{"compound": "V_O with added H near the a-HfO₂/a-InGaZnO₄ interface", "system": "0.8 Å into the amorphous InGaZnO4 from interface 1", "method": "HISS", "remark": "one site in one model; one charge is only metastable; the passivant doesn't stay bonded at the defect; includes a wider rearrangement of the stack; the same calculation in HSE06 missed its lab check", "trap energy ET − EV for the +3/+2 transition, with respect to the a-InGaZnO₄ valence band [eV]": 6.19}
{"compound": "Si₃H₈* → SiH₃SiHSiH₃* + H* step on CoSi₂(111) with Si termination and 3.4 EtCp per nm² preadsorbed", "system": "1.49 nm² cell", "method": "harmonic transition-state theory on r2SCAN+rVV10//rev-vdW-DF2", "remark": "the same calculation in rev-vdW-DF2 missed its lab check on clean surfaces' barriers; the layer has a lower arrangement that the search missed", "log10 of the forward rate constant in s⁻¹ at 200 °C": -10.7, "log10 of the forward rate constant in s⁻¹ at 300 °C": -7.0, "log10 of the forward rate constant in s⁻¹ at 400 °C": -4.4, "log10(reaction probability per collision from the gas) at 300 °C, site blocking by the layer ignored": -20.0}
{"compound": "lateral Ru diffusion within the coincidence-lattice interface of Rh(111) on Ti-terminated TiN(111)", "system": "matched at 16:13 surface cells, rotated by 13.9°, TiN strained by -0.4% and -0.4%", "method": "r2SCAN meta-GGA", "remark": "this method missed its lab check; an idealized interface; metastable, as the host can rebuild around the defect", "diffusion activation energy along [1̄01], including any defect formation [eV]": 3.61, "diffusion activation energy along [12̄1], including any defect formation [eV]": 3.61}
{"compound": "atomic N adsorbed on Al/Co-terminated CoAl(110) precovered with 5.5 Al(CH3) per nm²", "system": "0.91 nm² cell", "method": "rev-vdW-DF2", "shortest N–Co bond length between adsorbate and surface [Å]": 1.76, "shortest N–Al bond length between adsorbate and surface [Å]": 1.99}
{"compound": "slab of Si(100)-(2×1) with the dimer atoms capped by one OH each along one side of the row and one H each along the other, and 3.4 OH per nm² subsequently exchanged for F", "system": "recoil ejection of SiF from the surface, kick along the outward normal to the group SiF as a whole, which has 3 Si-Si bonds to the surface and whose Si lies 1.51 Å below the highest atom, 1.18 nm² cell at 0 K", "method": "HSE06 on r2SCAN geometries", "remark": "the same calculation in r2SCAN missed its lab check on differences between elements' cohesive energies", "energy to remove a neutral SiF fragment to infinity without any relaxation [eV]": 6.46}
{"compound": "AlN(101̄0) with one NH₂ on each surface Al atom and one H on each surface N atom", "system": "Cl atom (in Cl3Si; bonded to Si; Cl-Si 2.21 Å) of the adsorbed product of the step N-H* + SiCl4 → N-SiCl3* + HCl, coverage 1.08 per nm²", "method": "HSE06 ΔSCF on r2SCAN+rVV10 geometries", "remark": "not checked against measurements; the product may have lower forms", "chemical shift ΔEb of the chlorine 2p3/2 binding energy relative to chlorine bonded to silicon in SiCl₄ vapour [eV]": -4.64}
{"compound": "hydroxylated α-cristobalite SiO₂(101) (single silanols, 4.9 OH/nm²)", "system": "gain peak (mostly the O-H stretch of weakly hydrogen-bonded OH bonded to Si) in the infrared difference spectrum (after less before, reacting groups only, field normal to the surface, 20 cm-1 line width) of the step O-SiMe3* + Al2Me6 → O-Al2Me5* + SiMe4 (earlier: SiMe3(NMe2) binds at O-H and loses NMe2 as HNMe2), 1.6 nm² cell", "method": "r2SCAN+rVV10", "remark": "not checked against measurements; the product may have lower forms", "IR intensity gained per cell (single-line equivalent at equal height) [km/mol]": 140}
{"compound": "a shorted capacitor of tetragonal (P42/nmc) ZrO2 (100) between Pt(110) electrodes", "system": "8 cation planes thick, clamped to the polar phase's lattice, pseudocubic indices, fourfold axis in the plane along the polar phase's long axis, fcc Pt strained to fit the film, abrupt single-domain model", "method": "RPBE on r2SCAN+rVV10 geometries", "remark": "the same calculation in HSE06 missed its lab check; the electrode is strained by up to 5.3%; an electrode reconstructed", "mean of the top- and bottom-electrode barrier heights for electrons [eV]": 1.69, "p-type SBH (average of both contacts) [eV]": 2.41}
{"compound": "reaction [Mn(C₆H₅N₃)(H₂O)₅]²⁺ ⇌ [Mn(C₆H₄N₃)(H₂O)₅]⁺ + H⁺ in aqueous solution", "system": "ligand, in any protonation state: benzotriazole", "method": "ωB97M-V/C-PCM//B3LYP-D4 with no outer waters and a literature proton hydration energy", "remark": "the same calculation in ωB97M-V/SMD missed its lab check; a structure keeps a stray imaginary mode", "pKa (25 °C)": 2.7}
{"compound": "CHCHCC(O)CH₂CH₂CC/Ir(100)", "method": "r2SCAN+rVV10//rev-vdW-DF2", "remark": "the same calculation in rev-vdW-DF2 missed its lab check", "formation energy referenced to gas-phase CH₄, H₂O and H₂ [eV]": 6.95}
{"compound": "reaction Ta(NH3)Cp2* → TaCp2* + NH3* on N-terminated ε-TaN(10-11)", "method": "optB88-vdW//rev-vdW-DF2", "remark": "this method puts whole depositions too far uphill", "reaction energy with each species adsorbed separately [eV]": -1.28}
{"compound": "the gas-phase oxidative addition RhCl(CO) + HBr → RhHBrCl(CO)", "method": "ωB97X-D3(BJ)", "q(Rh) (Hirshfeld, reactant 1) [e]": 0.40, "r(Br-H) for the reacting bond of reactant 2 [Å]": 1.42, "MBO of the reacting Br–H bond in reactant 2": 0.99, "Hirshfeld atomic charge q(Br) in the second reactant [e]": -0.10}
{"compound": "RuO₄* on CO-precovered Ru(101̄5), 8.9 CO nm⁻²", "system": "1.35 nm² cell", "method": "optB88-vdW//rev-vdW-DF2", "remark": "the same calculation in rev-vdW-DF2 missed its lab check on clean surfaces; the layer rearranges into a higher form than its reference, and a lower one may exist; the search may have missed a lower arrangement of the layer", "chemisorption or physisorption energy (negative if bound) [eV]": -3.86}
{"compound": "the reaction Rh(EtCp)(chd)* → Rh(cyclo[C(CHCH3)CHCHCHCH])(chd)* + H* on Rh(111) precovered with 1.3 (EtCp) per nm²", "system": "1.57 nm² cell, chd: 1,3-cyclohexadiene", "method": "harmonic transition-state theory on r2SCAN+rVV10//rev-vdW-DF2", "remark": "the same calculation in rev-vdW-DF2 missed its lab check on clean surfaces' barriers; any barrier to entering the layer is left out; the slab's lower magnetic state isn't used; may be too fast, as any rise to the separated fragments isn't counted", "log10(reaction probability per collision from the gas) at 300 °C, site blocking by the layer ignored": 0.0}
{"compound": "m-HfO₂", "system": "iron interstitial, in its lowest form at each charge", "method": "HSE06 hybrid DFT", "remark": "the supercell may bias an open shell's anisotropy; not checked against measurements", "CTL (+3/+2) referenced to the valence band edge, cell volume changed hydrostatically by -1.5% [eV]": 1.802, "CTL (+3/+2) referenced to the valence band edge, cell volume changed hydrostatically by +1.5% [eV]": 1.825, "ε(+3/+2) − E_VBM at -2% biaxial (001) strain [eV]": 1.825, "ε(+3/+2) − E_VBM at +2% biaxial (001) strain [eV]": 1.853, "defect level E(+3/+2) − Ev, uniaxially stressed along [100] to -1% strain [eV]": 1.799, "defect level E(+3/+2) − Ev, uniaxially stressed along [100] to +1% strain [eV]": 1.816}
{"compound": "ferroelectric orthorhombic (Pca2_1) Hf₀.₅Zr₀.₅O₂(001) sandwiched between TaN(110) electrodes under short-circuit conditions", "system": "8 cation planes thick, ordered alloy, rock-salt TaN strained to fit the film, abrupt single-domain model, polarization counted from cubic fluorite", "method": "LDA on r2SCAN+rVV10 geometries", "remark": "the same calculation in r2SCAN+rVV10 missed its lab check; includes any change in the interface's bonding", "ΔφBn on switching P from pointing toward the electrode to pointing away from it [eV]": 0.74}
{"compound": "bare β-Ga2O3(010)", "system": "F atom (in F4Mo; bonded to Mo, and to Ga of the surface; F-Mo 1.99 Å, F-surface Ga 1.94 Å) of reacted MoF6 (split into F4Mo (on Ga and O) and 2 × F (on Ga)), coverage 0.73 per nm²", "method": "r2SCAN+rVV10", "remark": "the surface is metastable, as it has a lower form; other products may be lower", "z − z(top heavy atom of the adsorbate-free surface) [Å]": 1.2}
{"compound": "nonpolar o-phase (Pbcn) Hf₀.₅Zr₀.₅O₂ (111) film with 5 layers of metal ions and vacuum on both sides", "system": "indexed on a 4.9 × 5.7 × 5.2 Å cell, Hf and Zr in alternate planes, with 2 × (O replaced by NH) on each face per 48 Å² cell", "method": "r2SCAN+rVV10", "remark": "not checked against measurements; it may have no barrier to the lower form; sensitive to the arrangement of H; only metastable", "mean cation–N bond length for 3-coordinate N on the lower-vacuum-level side [Å]": 2.09, "average Bader charge of N bonded to 3 cations at the surface with the lower vacuum level [e]": -1.70, "average bond length of NH₂ bonded to 2 cations on the surface with the lower vacuum level [Å]": 2.28, "mean net charge per NH₂ from Bader analysis (bound to 2 cations, lower-vacuum-level face) [e]": -0.62, "mean cation–O bond length for 2-coordinate O on the lower-vacuum-level side [Å]": 1.99, "average Bader charge of O bonded to 2 cations at the surface with the lower vacuum level [e]": -1.29}
{"compound": "MgZnO2 (Pmc21) with W on 12.5% of the Zn sites (2.6×10²¹ cm⁻³)", "system": "ordered alloy, periodic array of neutral dopants, at the undoped r2SCAN lattice, site symmetry m, no spin-orbit coupling", "method": "r2SCAN meta-GGA", "remark": "not checked against measurements; the host is distorted throughout the cell; another form is close in energy, and other methods may prefer it; the valence band edge is ill-defined", "calculated mean energy of the in-gap dopant band (minority spin, VBM = 0) [eV]": 1.67, "calculated onset of the impurity band in the gap (minority spin, VBM set to zero) [eV]": 1.14, "calculated upper edge of the minority-spin impurity band in the gap, measured from the valence band maximum [eV]": 1.86, "in-gap impurity band (IB) occupancy for minority spin [%]": 100, "percentage tungsten character of the dopant-induced in-gap band in the minority spin channel [%]": 2, "proportion of the impurity-induced minority-spin gap states on the tungsten atom's nearest neighbours [%]": 2}
{"compound": "[Hf(C₆H₆NO₆)(OH)(H₂O)₃](aq)", "system": "dodecahedral, singlet, ligand bound by 1 amine N and 3 carboxyl O; ligand, in any protonation state: nitrilotriacetate", "method": "B3LYP-D4/C-PCM with 12 explicit outer waters", "mean hafnium–carboxyl oxygen bond length [Å]": 2.170, "mean length of the Hf–N bonds to the ligand's amine donors [Å]": 2.546, "mean Hf–O(hydroxido) bond length [Å]": 2.041, "Hf–water bond distance (avg.) [Å]": 2.293, "total number of HBs donated to the outer solvating waters": 7, "no. of H-bonds accepted from outer H₂O": 6}
{"compound": "(0001) face of hexagonal-phase La₂O₃ after hydroxylation, with OH at an areal density of 10.0 nm⁻²", "system": "O atom (bonded to H and C, and to La of the surface; accepting 2 H bonds from O, donating an H bond to O) of intact adsorbed iPrOH, coverage 0.83 per nm²", "method": "HSE06 ΔSCF on r2SCAN+rVV10 geometries", "remark": "its lab check passed, but had no case like this; one of several forms of this termination; the surface is metastable, as it has a lower form; the substrate's O line converged slowly; a little less sure, as it converged slowly", "O 1s binding energy shift relative to the substrate peak [eV]": 3.81}
{"compound": "bare GaAs(110)", "system": "surface Ga atom (bonded to 3 As, and to N of the adsorbate; 0.4 Å below the adsorbate-free surface's top heavy atom) beside intact adsorbed N2H4, coverage 0.74 per nm²", "method": "HSE06 ΔSCF on r2SCAN+rVV10 geometries", "remark": "its lab check passed, but had no case like this; its calibration, in a metal, may not carry over", "BE(Ga 2p3/2) relative to E_vac of the surface prior to adsorption (single-line experimental calibration) [eV]": 1121.88}
{"compound": "reaction Si2H6* → 2 SiH3* on Si-terminated C54-TiSi2(111) precovered with 15.4 F per nm²", "system": "1.36 nm² cell", "method": "harmonic transition-state theory on optB88-vdW//rev-vdW-DF2", "remark": "the same calculation in rev-vdW-DF2 missed its lab check on clean surfaces' barriers; the surface itself rearranges; the layer rearranges into a lower form than its reference; it may split as it lands; the layer has a lower arrangement that the search missed; counts from the reactant's rearranged layer; the top may be too high, as its layer is in a higher form than the reactant's; may include a further rebuilding of the surface; only an estimate, as no saddle converged", "log10 of the forward rate constant in s⁻¹ at 200 °C": -19.0, "log10 of the forward rate constant in s⁻¹ at 300 °C": -13.4, "log10 of the forward rate constant in s⁻¹ at 400 °C": -9.4}
{"compound": "GaAs (F-43m) with Y replacing 1.56% of the Ga atoms (3.4×10²⁰ cm⁻³)", "system": "periodic array of neutral dopants, at the undoped r2SCAN lattice, no spin-orbit coupling", "method": "r2SCAN meta-GGA", "remark": "not checked against measurements", "electron–dopant coupling strength (RMS matrix element × cell volume, Δk = 0.96 Å⁻¹, 0.43 eV from the CB edge) [eV Å³]": 53}